According to DFT (r2SCAN), Cu2TiGa (F-43m) has a L* of 70, an a* value of 0.00, a b* coordinate in CIELAB colour space of 6 and a C* value in CIELAB color space of 6. At the DFT (r2SCAN) level, GaPt4Ba2Sb3 (P-4m2) shows a L* of 76, an a* value of -2, a b* coordinate in CIELAB colour space of 13 and a C* value in CIELAB color space of 13. According to DFT (r2SCAN), Pd8MgP2 (C2/m) has a L* of 78, an a* value of 1, a b* coordinate in CIELAB colour space of 2 and a C* value in CIELAB color space of 2. According to DFT (r2SCAN), Y4ZnSeS2 (P2/m) has a L* of 72, an a* value of 0.00, a b* coordinate in CIELAB colour space of 9 and a C* value in CIELAB color space of 9. According to DFT (r2SCAN), Ag3F (Pmm2) has a L* of 84, an a* value of -1, a b* coordinate in CIELAB colour space of 30 and a C* value in CIELAB color space of 30. At the DFT (r2SCAN) level, Ga2MoTi3C2 (P3m1) shows a L* of 76, an a* value of -1, a b* coordinate in CIELAB colour space of 0.00 and a C* value in CIELAB color space of 1. At the DFT (r2SCAN) level, NiZn5 (P-62m) shows a L* of 78, an a* value of -4, a b* coordinate in CIELAB colour space of -12 and a C* value in CIELAB color space of 12. At the DFT (r2SCAN) level, Al2EuSi2 (P-3m1) shows a L* of 70, an a* value of 0.00, a b* coordinate in CIELAB colour space of -7 and a C* value in CIELAB color space of 7. At the DFT (r2SCAN) level, Fe3Ge (I4/mmm) shows a L* of 76, an a* value of 4, a b* coordinate in CIELAB colour space of 1 and a C* value in CIELAB color space of 4. According to DFT (r2SCAN), Cu2Al3 (P-3m1) has a L* of 81, an a* value of 1, a b* coordinate in CIELAB colour space of -2 and a C* value in CIELAB color space of 2. At the DFT (r2SCAN) level, MoWTa2 (Fm-3m) shows a L* of 76, an a* value of 3, a b* coordinate in CIELAB colour space of 0.00 and a C* value in CIELAB color space of 3. At the DFT (r2SCAN) level, InCdZr2 (Cmmm) shows a L* of 73, an a* value of 0.00, a b* coordinate in CIELAB colour space of 1 and a C* value in CIELAB color space of 1. At the r²SCAN+rVV10 level, AgPdBaSb2 (I-4m2) shows a L* of 73, an a* value of -1, a b* coordinate in CIELAB colour space of -1 and a C* value in CIELAB color space of 2. At the DFT (r2SCAN) level, Sn2Ni2ZrSc (R3m) shows a L* of 71, an a* value of 4, a b* coordinate in CIELAB colour space of -5 and a C* value in CIELAB color space of 7. According to DFT (r2SCAN), Ta3Zn (P4/mmm) has a L* of 79, an a* value of 2, a b* coordinate in CIELAB colour space of 4 and a C* value in CIELAB color space of 5. According to DFT (r2SCAN), FeTi4N2 (Cmcm) has a L* of 78, an a* value of 1, a b* coordinate in CIELAB colour space of 1 and a C* value in CIELAB color space of 2.